monoclinic CuGa (#12) / DFT-r2SCAN / N(E_F) 0.20 per eV per atom
monoclinic NiZn₂Si₂ (#12) / DFT-r2SCAN / N(E_F) 0.23 per eV per atom